Calculated properties

When paraelectric lead bismuth niobate is calculated with an optimally tuned hybrid (PBE-based), the tuned fraction of short-range exact exchange is 17.5 % and the second central moment of the Wannier function used in the tuning procedure is 2.22 Å².

We ran an optimally tuned hybrid (PBE-based) on wolframite-type scandium orthotantalate [P2/c] and found that its tuned fraction of short-range exact exchange is 25.3 % and its second central moment of the Wannier function used in the tuning procedure is 1.07 Å².